Simulation summary

At the Boltzmann equation in r²SCAN+rVV10 level, BiCdP in No. 5 (remark: without scattering by electrons) shows a ratio of the best direction's lattice thermal conductivity to the worst's at 300 K by the Boltzmann equation in r2SCAN of 1.75, a lattice thermal conductivity in its worst direction at 300 K by the Boltzmann equation in r2SCAN of 1.26 W/(m K) and a mean lattice thermal conductivity in r2SCAN with dispersion forces at 300 K of 1.65 W/(m K).